PBE gives La$_{2}$YAl$_{3}$O$_{9}$ (lanthanum yttrium aluminum oxide) (P4/mmm, #123) ((001) biaxial strain, ε = +1.5%) (remark: doubtful) a hole conductivity effective mass (directional harmonic mean) of 0.935 m_0.
r²SCAN predicts that InGaAlP$_{3}$ (indium gallium aluminum phosphide) (Cm, #8) (-1.5% [010] uniaxial strain) has a hole conductivity effective mass (directional harmonic mean) of 0.285 m_0, a ΔE vs. the undeformed cell of 1.873 meV/atom and a uniaxial stress (tension positive) of -1.977 GPa.
LAK gives Ti$_{3}$GeO$_{8}$ (P2, #3) (fixed Sn$_{3}$GeO$_{8}$ cell) a hole conductivity effective mass (directional harmonic mean) of 2.257 m_0.
MS2 predicts that 2H-PbI$_{2}$ ((0001) biaxial strain, ε = -2.4%) has a hole conductivity effective mass (directional harmonic mean) of 0.629 m_0.
PBEsol+U predicts that a nanosheet of CdH$_{2}$O$_{2}$ (remark: doubtful) has a hole conductivity effective mass (directional harmonic mean) of 1.229 m_0.
r²SCAN gives ordered In$_{0.5}$Ga$_{0.5}$S$_{0.5}$Te$_{0.5}$ (Pm, #6) ((001) biaxial strain, ε = +1.6%) a hole conductivity effective mass (directional harmonic mean) of 1.200 m_0.
MS2 gives In2AlGaN4 (Cm) (remark: doubtful: the cell isn't fully relaxed) a hole conductivity effective mass (directional harmonic mean) of 0.278 m_0.
PBE+rVV10L gives cubic Cs$_{3}$Sb (Fm$\bar{3}$m, #225) a hole conductivity effective mass (directional harmonic mean) of 0.735 m_0.
PBE gives hexagonal WO$_{3}$ (P6/mmm, #191) (+1% [11$\bar{2}$0] uniaxial strain) (remark: doubtful) a hole conductivity effective mass (directional harmonic mean) of 1.929 m_0.
PBE predicts that willemite-II Si3N4 (I-43d) (+2.4% uniaxial strain along [111], other dimensions held) (remark: doubtful) has a hole conductivity effective mass (directional harmonic mean) of 1.338 m_0 and a ΔE vs. the undeformed cell of 8.814 meV/atom.
r²SCAN predicts that ScAlGa$_{2}$O$_{6}$ (scandium aluminum gallium oxide) (R3, #146) has a hole conductivity effective mass (directional harmonic mean) of 2.117 m_0.
GLLB-SC gives ordered K$_{0.25}$Cs$_{0.75}$Br$_{0.25}$I$_{0.25}$Cl$_{0.5}$ (P4/mmm, #123) (remark: doubtful) a hole conductivity effective mass (directional harmonic mean) of 1.094 m_0.